DFT results

Q: What does HISS give for a substitutional rhenium atom (Re_Si) in Si (net spin 1 μB at charge 0 and 0 μB at charge -1) (remark: such values missed their lab check)?
A: The Franck–Condon shift dFC in charge state 0, from the geometry of charge state -1 is 0.06 eV, the Huang–Rhys factor in charge state 0, starting from the geometry of charge state -1 is 1.6, the effective phonon energy ħΩ in charge state 0, along the 0/-1 configuration coordinate is 38 meV, the Franck–Condon shift dFC in charge state -1, from the geometry of charge state 0 is 0.06 eV, the Huang–Rhys factor in charge state -1, starting from the geometry of charge state 0 is 1.6 and the effective phonon energy ħΩ in charge state -1, along the 0/-1 configuration coordinate is 39 meV.

Q: What does HISS give for nickel incorporated on the hafnium sublattice (Ni_Hf) in baddeleyite-type HfO₂ (net spin 1 μB at charge -1 and 2 μB at charge -2) (remark: the spin is unsure; such values missed their lab check)?
A: The Franck–Condon shift dFC in charge state -1, from the geometry of charge state -2 is 1.15 eV, the Huang–Rhys factor in charge state -1, starting from the geometry of charge state -2 is 23, the effective phonon energy ħΩ in charge state -1, along the -1/-2 configuration coordinate is 43 meV, the Franck–Condon shift dFC in charge state -2, from the geometry of charge state -1 is 1.43 eV, the Huang–Rhys factor in charge state -2, starting from the geometry of charge state -1 is 33 and the effective phonon energy ħΩ in charge state -2, along the -1/-2 configuration coordinate is 38 meV.

Q: What does HISS give for a fluorine interstitial defect (Fᵢ) in InGaZnO₄ in P2/m, no. 10 (with its cations ordered, net spin 1 μB at charge 0 and 0 μB at charge -1) (remark: from an extrapolated curve; such values missed their lab check)?
A: The Franck–Condon shift dFC in charge state 0, from the geometry of charge state -1 is 1.53 eV.

Task: estimate the DD-r2SCAN result for an iridium interstitial defect (Irᵢ) in β-Si₃N₄ (net spin 2 μB at charge +1 and 1 μB at charge 0) (remark: such values missed their lab check).
Answer: Franck–Condon shift dFC in charge state +1, from the geometry of charge state 0 1.65 eV, Huang–Rhys factor in charge state +1, starting from the geometry of charge state 0 100, effective phonon energy ħΩ in charge state +1, along the +1/0 configuration coordinate 15 meV, Franck–Condon shift dFC in charge state 0, from the geometry of charge state +1 1.14 eV, Huang–Rhys factor in charge state 0, starting from the geometry of charge state +1 63 and effective phonon energy ħΩ in charge state 0, along the +1/0 configuration coordinate 15 meV

Q: What does DD-r2SCAN give for hafnium incorporated on the silicon sublattice adjacent to a hydrogen interstitial defect (Hf_Si–Hᵢ) in alpha-quartz SiO₂ in P3₂21, no. 154 (net spin 1 μB at charge 0 and 0 μB at charge -1, in a metastable form at charge 0) (remark: one charge is never the lowest (negative U); such values missed their lab check)?
A: The Franck–Condon shift dFC in charge state 0, from the geometry of charge state -1 is 2.02 eV and the Franck–Condon shift dFC in charge state -1, from the geometry of charge state 0 is 3.28 eV.

Task: estimate the DD-r2SCAN result for nickel incorporated on the silicon sublattice (Ni_Si) in 4H-SiC in P6₃mc, no. 186 (on the hexagonal site of Si, net spin 2 μB at charge 0 and 3 μB at charge -1) (remark: such values missed their lab check).
Answer: Franck–Condon shift dFC in charge state 0, from the geometry of charge state -1 0.26 eV, Huang–Rhys factor in charge state 0, starting from the geometry of charge state -1 3.7, effective phonon energy ħΩ in charge state 0, along the 0/-1 configuration coordinate 59 meV, Franck–Condon shift dFC in charge state -1, from the geometry of charge state 0 0.28 eV, Huang–Rhys factor in charge state -1, starting from the geometry of charge state 0 3.7 and effective phonon energy ħΩ in charge state -1, along the 0/-1 configuration coordinate 63 meV

Q: What does HSE give for sulfur incorporated on the oxygen sublattice (S_O) in alpha-Al₂O₃ (net spin 1 μB at charge +5 and 0 μB at charge +4) (remark: it has rearranged away from the named sites; an unsure charge correction; such values missed their lab check)?
A: The Franck–Condon shift dFC in charge state +5, from the geometry of charge state +4 is 1.48 eV, the Huang–Rhys factor in charge state +5, starting from the geometry of charge state +4 is 31, the effective phonon energy ħΩ in charge state +5, along the +5/+4 configuration coordinate is 40 meV, the Franck–Condon shift dFC in charge state +4, from the geometry of charge state +5 is 1.49 eV, the Huang–Rhys factor in charge state +4, starting from the geometry of charge state +5 is 24 and the effective phonon energy ħΩ in charge state +4, along the +5/+4 configuration coordinate is 54 meV.

Q: What does HSE give for an oxygen vacancy defect adjacent to an oxygen vacancy defect (Vac_O–Vac_O) in bixbyite In₂O₃ (net spin 1 μB at charge +3 and 0 μB at charge +2, in a metastable form at charge +3) (remark: one charge is never the lowest (negative U); the pair isn't bound at some charges; such values missed their lab check)?
A: The Franck–Condon shift dFC in charge state +3, from the geometry of charge state +2 is 0.71 eV, the Huang–Rhys factor in charge state +3, starting from the geometry of charge state +2 is 27, the effective phonon energy ħΩ in charge state +3, along the +3/+2 configuration coordinate is 21 meV, the Franck–Condon shift dFC in charge state +2, from the geometry of charge state +3 is 0.62 eV, the Huang–Rhys factor in charge state +2, starting from the geometry of charge state +3 is 23 and the effective phonon energy ħΩ in charge state +2, along the +3/+2 configuration coordinate is 20 meV.

Q: What does HISS give for molybdenum incorporated on the zirconium sublattice (Mo_Zr) in monoclinic ZrO₂ (net spin 0 μB at charge +2 and 1 μB at charge +1) (remark: such values missed their lab check)?
A: The Franck–Condon shift dFC in charge state +2, from the geometry of charge state +1 is 1.00 eV, the Huang–Rhys factor in charge state +2, starting from the geometry of charge state +1 is 18, the effective phonon energy ħΩ in charge state +2, along the +2/+1 configuration coordinate is 49 meV, the Franck–Condon shift dFC in charge state +1, from the geometry of charge state +2 is 1.08 eV, the Huang–Rhys factor in charge state +1, starting from the geometry of charge state +2 is 20 and the effective phonon energy ħΩ in charge state +1, along the +2/+1 configuration coordinate is 48 meV.

Task: estimate the DD-r2SCAN result for rhodium incorporated on the silicon sublattice (Rh_Si) in zinc blende SiGe (an ordered alloy, net spin 0 μB at charge +1 and 1 μB at charge 0) (remark: the same atoms are lower as another defect; such values missed their lab check).
Answer: Franck–Condon shift dFC in charge state +1, from the geometry of charge state 0 0.14 eV, Huang–Rhys factor in charge state +1, starting from the geometry of charge state 0 10, effective phonon energy ħΩ in charge state +1, along the +1/0 configuration coordinate 13 meV, Franck–Condon shift dFC in charge state 0, from the geometry of charge state +1 0.13 eV, Huang–Rhys factor in charge state 0, starting from the geometry of charge state +1 9.9 and effective phonon energy ħΩ in charge state 0, along the +1/0 configuration coordinate 13 meV

Task: estimate the r²SCAN result for carbon incorporated on the oxygen sublattice (C_O) in monoclinic Ga₂O₃ (on the O site with 3 Ga neighbours at a mean 1.87 Å, net spin 1 μB at charge +1 and 0 μB at charge 0) (remark: one charge is never the lowest (negative U); such values missed their lab check).
Answer: Franck–Condon shift dFC in charge state +1, from the geometry of charge state 0 1.07 eV, Huang–Rhys factor in charge state +1, starting from the geometry of charge state 0 25, effective phonon energy ħΩ in charge state +1, along the +1/0 configuration coordinate 37 meV, Franck–Condon shift dFC in charge state 0, from the geometry of charge state +1 1.36 eV, Huang–Rhys factor in charge state 0, starting from the geometry of charge state +1 28 and effective phonon energy ħΩ in charge state 0, along the +1/0 configuration coordinate 43 meV

Q: What does DD-r2SCAN give for Pb on Ga's site in wurtzite GaN in P63mc (net spin 0 μB at charge +1 and 1 μB at charge 0) (remark: such values missed their lab check)?
A: The Franck–Condon shift dFC in charge state +1, from the geometry of charge state 0 is 0.74 eV, the Huang–Rhys factor in charge state +1, starting from the geometry of charge state 0 is 11, the effective phonon energy ħΩ in charge state +1, along the +1/0 configuration coordinate is 66 meV, the Franck–Condon shift dFC in charge state 0, from the geometry of charge state +1 is 0.65 eV, the Huang–Rhys factor in charge state 0, starting from the geometry of charge state +1 is 10 and the effective phonon energy ħΩ in charge state 0, along the +1/0 configuration coordinate is 58 meV.

Task: estimate the HISS result for zirconium incorporated on the aluminum sublattice (Zr_Al) in AlN (net spin 1 μB at charge 0 and 2 μB at charge -1) (remark: such values missed their lab check).
Answer: Franck–Condon shift dFC in charge state 0, from the geometry of charge state -1 0.79 eV, Huang–Rhys factor in charge state 0, starting from the geometry of charge state -1 15, effective phonon energy ħΩ in charge state 0, along the 0/-1 configuration coordinate 45 meV, Franck–Condon shift dFC in charge state -1, from the geometry of charge state 0 0.73 eV, Huang–Rhys factor in charge state -1, starting from the geometry of charge state 0 14 and effective phonon energy ħΩ in charge state -1, along the 0/-1 configuration coordinate 43 meV